Computed values

formula & space group & system & method & remark & result \\
\hline
(110) Ir2ZnGa surface & P4/mmm, tetragonal & film thickness 10.6 Å & PBEsol & - & surface energy per unit area 2.05 J m⁻² \\
La3Pt4Ga4 & C2/m, monoclinic & palladium incorporated on the platinum sublattice (PdPt) (6-fold site), substituted fraction x = 1/12 & PBEsol & - & D(E) averaged from about 0.4 eV below to about 0.4 eV above EF 0.495 states/eV per atom \\
CrGe2F6 & P-1, triclinic & sheet, thickness 1 layer & HSE06 & doubtful: it includes the strain energy of another functional's geometry & formation enthalpy -2.35 eV/atom \\
Sc2Co3Cu3Au & Cm, monoclinic & - & BEEF-vdW & - & net spin moment 0.34 μ_B/atom \\
(010) HfNb2IrO8 surface & Cmmm, orthorhombic & film thickness 10.2 Å & MACE-MPA-0 (machine-learned potential) & - & surface energy per unit area 0.77 J m⁻² \\
IrPd2Sn4 & R-3m, rhombohedral & - & PET-OMat-S (machine-learned potential) & - & K0 93 GPa \\
LaAuZnAs2 & P3m1 & In substituting for Zn, 1 in 9 & HSE06 & doubtful & D(E) averaged from about 0.4 eV below to about 0.4 eV above EF 0.158 states/eV per atom \\
Ta2CrRu3 & R-3m, rhombohedral & - & SevenNet-l3i5 (machine-learned potential) & - & volume 15.2 Å³ per atom \\
Po & Pm-3m & (311) surface, 8.0 Å film & r2SCAN & - & surface energy per unit area 0.22 J m⁻² \\
elpasolite Rb2NaCuF6 & - & - & SevenNet-l3i5 (machine-learned potential) & - & K0 42 GPa \\
Co7Ag3 & Amm2, orthorhombic & - & PET-OMat-S (machine-learned potential) & - & volume 13.2 Å³ per atom \\
(101) beta-MoNi4 surface & - & film thickness 8.9 Å & r2SCAN & - & surface energy per unit area 3.00 J m⁻² \\
caesium peroxide (CsO) & Cmce, orthorhombic & (110) surface, film thickness 10.6 Å & PBEsol & - & surface energy per unit area 0.21 J m⁻² \\
LaCuO3 & R-3c & Br substituting for Cu, 1 in 8 & PBEsol & doubtful & energy of substitution 2.56 eV \\
(11-20) Cd3Zn2SSe4 surface & R3m, rhombohedral & film thickness 4.1 Å & HSE06 & - & ionization potential (IP) 6.42 eV \\
Li2AcBS4 & I-42m & (100) surface, 15.8 Å film & PBEsol & - & ionization potential (IP) 5.99 eV \\
CuBSe2 & Pna21 & (010) surface, 7.3 Å film & N12-SX & - & computed Eg 2.50 eV \\
Zr2NiS4 & Cm, monoclinic & - & HSE06 & - & formation enthalpy -1.55 eV/atom \\
BaAu12 & C2/m, monoclinic & indium incorporated on the gold sublattice (InAu) (site 2 of 3), substituted fraction x = 1/24 & PBEsol & - & D(E) averaged from about 0.4 eV below to about 0.4 eV above EF 0.273 states/eV per atom \\
Sc5Ge3 & P6_3/mcm, hexagonal & - & rev-vdW-DF2 & - & D(E) averaged from about 0.4 eV below to about 0.4 eV above EF 0.685 states/eV per atom \\
Ga2AlN2P & Imm2 & - & GAM & doubtful & average high-frequency dielectric constant 6.961; long-wavelength refractive index n∞ averaged over polarisation directions 2.638 \\
TiMo3Te8 & Pmm2 & Bi substituting for Te (site 3 of 4), 1 in 16 & HSE06 & doubtful: it includes the strain energy of another functional's geometry & energy of substitution 1.24 eV \\
(110) SrSbS2I surface & P2_1/m, monoclinic & film thickness 8.4 Å & SOGGA & doubtful: it includes the strain energy of another functional's geometry & surface energy per unit area 0.18 J m⁻² \\
TaW3Se8 & Imm2, orthorhombic & arsenic incorporated on the selenium sublattice (AsSe) (site 4 of 4), substituted fraction x = 1/16 & GFN1-xTB (tight binding) & - & D(E) averaged from about 0.4 eV below to about 0.4 eV above EF 0.442 states/eV per atom \\
(010) Bi3InSe6 surface & P2_1/m, monoclinic & film thickness 4.1 Å & N12 & - & ionization potential (IP) 5.32 eV \\
CoNi3Cu2Al6 & P4mm, tetragonal & gold incorporated on the nickel sublattice (AuNi) (site 2 of 3), 16.7% Au-doped & r2SCAN & - & D(E) averaged from about 0.4 eV below to about 0.4 eV above EF 0.297 states/eV per atom; spin polarisation of the electronic states near the Fermi level 1.47 %; total magnetization of the cell 1.373 Bohr magnetons; largest local magnetic moment (spin contribution) 0.760 Bohr magnetons \\
BaSr4Zn & P4/mmm, tetragonal & - & HSE06 & - & D(E) averaged from about 0.4 eV below to about 0.4 eV above EF 1.020 states/eV per atom \\
Si7GeSn6 & Imm2, orthorhombic & neutral vacancy on the tin sublattice (VSn) (site 5 of 6), 28 atoms per supercell, pure elements as reference & MS1 & doubtful: it includes the strain energy of another functional's geometry & E_f 1.53 eV \\
TiNbPd2Si2 & Pmn2_1, orthorhombic & arsenic incorporated on the silicon sublattice (AsSi) (next to 2 Nb, 4 Pd and 3 Ti), 25% As-doped & LDA & doubtful: the average over energy may be far from the value at the Fermi level itself, and can even change the other way & D(E) averaged from about 0.4 eV below to about 0.4 eV above EF 0.623 states/eV per atom \\
Hf3Cr3AsP2 & P-62m, hexagonal & - & HSE03 & - & computed Eg 0.00 eV \\
In2GaSb3 & C2/m, monoclinic & cadmium incorporated on the gallium sublattice (CdGa), substituted fraction x = 1/4 & LDA & doubtful: it includes the strain energy of another functional's geometry & energy of substitution -0.02 eV \\
Na2Li2PbSb2 & R-3m & (10-11) surface, 8.4 Å film & HSE06 & - & electron affinity 3.13 eV \\